formula & case & method & remark & result \\
\hline
uncovered (0001) face of ruthenium & Ga atom (bonded to 3 C, and to 3 Ru of the surface) of intact adsorbed GaEt3, coverage 0.99 per nm² & PBEsol ΔSCF on r2SCAN+rVV10 geometries & its lab check passed, but had no case like this; its calibration, in a metal, may not carry over; at best metastable, as a reacted form is lower & Ga 2p3/2 core-level binding energy (CLBE, Fermi-level reference, aligned to one measured peak) 1115.91 eV \\
bare Ir(111) & Ga atom (in C2H6Ga; bonded to 2 C, and to 3 Ir of the surface) of the adsorbed product of the step GaMe3 → GaMe2* + Me*, coverage 0.98 per nm² & r2SCAN ΔSCF on r2SCAN+rVV10 geometries & its lab check passed, but had no case like this; its calibration, in a metal, may not carry over; the product may have lower forms & Ga 2p3/2 core-level binding energy (CLBE, Fermi-level reference, aligned to one measured peak) 1115.90 eV \\
amorphous Si₃N₄ slab terminated by NH₂ (4.3 nm⁻²) and NH (4.3 nm⁻²) & Ga atom (bonded to 3 C, and to N of the surface) of intact adsorbed GaMe3, coverage 0.86 per nm² & PBEsol ΔSCF on r2SCAN+rVV10 geometries & its lab check passed, but had no case like this; one small patch, and a learned potential made the glass; the surface is metastable, as it has a lower form; its calibration, in a metal, may not carry over & Ga 2p3/2 core-level binding energy (CLBE, from the surface's pre-adsorption vacuum level, aligned to one measured peak) 1120.13 eV \\
bare GaN(10-10) & surface Ga atom (bonded to 3 N, and to Cl of the adsorbate; 0.1 Å below the adsorbate-free surface's top heavy atom; one of 2 alike) beside the adsorbed product of the step MoO2Cl2 → MoO2Cl* + Cl*, coverage 1.01 per nm² & PBEsol ΔSCF on r2SCAN+rVV10 geometries & its lab check passed, but had no case like this; its calibration, in a metal, may not carry over; the product may have lower forms & Ga 2p3/2 core-level binding energy (CLBE, from the surface's pre-adsorption vacuum level, aligned to one measured peak) 1121.76 eV \\
(2×1)-reconstructed Si(100) surface with one Si–OH and one Si–H per dimer, all Si–OH on the same side of the row & Ga atom (bonded to 3 C, and to O of the surface) of intact adsorbed GaMe3, coverage 0.85 per nm² & r2SCAN ΔSCF on r2SCAN+rVV10 geometries & its lab check passed, but had no case like this; its calibration, in a metal, may not carry over & Ga 2p3/2 core-level binding energy (CLBE, from the surface's pre-adsorption vacuum level, aligned to one measured peak) 1120.89 eV \\
uncovered (110) face of molybdenum & Ga atom (bonded to 4 Mo of the surface) of reacted GaCl3 (split into Ga (on Mo) and 3 × Cl (on Mo)), coverage 0.89 per nm² & PBEsol ΔSCF on r2SCAN+rVV10 geometries & its lab check passed, but had no case like this; its calibration, in a metal, may not carry over; other products may be lower & Ga 2p3/2 core-level binding energy (CLBE, Fermi-level reference, aligned to one measured peak) 1115.67 eV \\
bare, unpassivated amorphous InGaZnO₄ & surface Ga atom (bonded to 3 O, and to C of the adsorbate; 1.2 Å below the adsorbate-free surface's top heavy atom) beside reacted CF2 (split into CF (on Ga and O) and F (on Ga and Zn)), coverage 0.86 per nm² & HSE06 ΔSCF on r2SCAN+rVV10 geometries & its lab check passed, but had no case like this; one small patch, and a learned potential made the glass; its calibration, in a metal, may not carry over; other products may be lower & Ga 2p3/2 core-level binding energy (CLBE, from the surface's pre-adsorption vacuum level, aligned to one measured peak) 1124.22 eV \\
gaseous chlorodimethylgallium (GaMe2Cl) & Ga atom (bonded to 2 C and Cl), isolated molecule & HSE06 ΔSCF on r2SCAN+rVV10 geometries & its lab check passed, but lacked some of these elements; its calibration, in a metal, may not carry over & Ga 2p3/2 ionization potential (IP, relative to vacuum, aligned to one experimental line) 1124.25 eV \\